{"compound": "Cu diffusion along the coincidence interface of Ru(0001) with Al-terminated α-Al2O3(0001)", "system": "3:1 surface unit cells, twist angle 30°, in-plane strain in Al2O3 of -1.6% and -1.6%", "method": "RPBE", "remark": "the same calculation in r2SCAN missed its lab check; an idealized interface; the cell's two interfaces act on each other across the thin layer", "energy of the substitutional Cu above the most stable state of Cu there [eV]": 0.00, "energy of the pair of substitutional Cu and a vacancy on Ru sites above the most stable state of Cu there [eV]": 1.01, "energy of the Cu interstitial or interstitialcy above the most stable state of Cu there [eV]": 2.57}
{"compound": "Cu diffusion along the coincidence interface of Ru(0001) with Ta-terminated WC-type TaN(0001)", "system": "16:13 surface unit cells, twist angle 13.9°, in-plane strain in TaN of 2.2% and 2.2%", "method": "DFT (r2SCAN)", "remark": "this method missed its lab check; an idealized interface", "energy of the substitutional Cu above the most stable state of Cu there [eV]": 0.00}